Calculated properties

PET-OMat-S+D3(BJ) (machine-learned potential) predicts that the neutral Se vacancy (6-fold site) in monoclinic Bi1 Sb1 Se1 Te2 in No. 8 (30-atom cell, from the pure elements) has a formation energy of 2.23 eV. PET-MAD-S 1.6 (machine-learned potential) gives the (110) β1-NiZn surface (9.6 Å film) a surface energy of 1.83 J/m2. PET-OMat-S (machine-learned potential) gives the neutral Co vacancy in trigonal Co1 Cu1 Ni1 in No. 156 (27-atom cell, from the pure elements) a formation energy of 1.44 eV. DFT (PBE) gives the (110) cubic C1 Nb1 surface in No. 216 (8.6 Å film) a surface energy of 1.94 J/m2. Experiment gives C1 Nb1 (Fm-3m) a mean surface energy of 2.35 J/m². DFT (r2SCAN) gives the (112̄0) PbSb2O6-type CaSb₂O₆ surface (5.3 Å film) an ionization potential of 7.20 eV. PBE+D3(BJ) gives NbSnPtS6 in Cm a calculated band gap of 0.00 eV. DFT-LDA gives L12 TiNi3 in Pm-3m a density of states within about 0.2 eV of the Fermi level of 0.524 states/eV per atom and a mean Fermi velocity of 1.834 10⁵ m/s. PET-OMAD-S+D3(BJ) (machine-learned potential) gives monoclinic Mo1 S5 Te1 W2 in No. 8 a formation energy of -0.87 eV/atom.